First-principles data

According to DFT (PBE), PtNiTe2 (P-3m1) (+0.75% uniaxial strain along [1-100]) has an average transverse strain of -0.309 %.
According to DFT (PBE), CuCoNi2 (F-43m) has a magnetic moment of 0.7 Bohr magnetons per atom.